DFT results

According to BLYP, TiNb2Ge6 (space group C222) has a density of states within about 0.4 eV of the Fermi level of 0.344 states/eV per atom.
At the HSE06 hybrid DFT level, a neutral F vacancy (V_F) in Ca₅NbN₄F₂ (space group Amm2) (36-atom cell) shows a density of states within about 0.4 eV of the Fermi level of 0.043 states/eV per atom.
According to HSE06 hybrid DFT, Zn at the Ga position (Zn_Ga) in AgCuGa (space group P6̄m2) (1 in 12) has a density of states within about 0.4 eV of the Fermi level of 0.230 states/eV per atom.
At the r2SCAN+D3(BJ)-ATM level, Zr at the Al position (Zr_Al) in PdAl₂ (space group Fm3̄m) (1 in 16) shows a density of states within about 0.4 eV of the Fermi level of 0.411 states/eV per atom.